[rVV10] C4H24Cl2N8NiO8Se4 in P-1 (remark: without LO-TO splitting): top zone-centre optical mode = 3328 cm⁻¹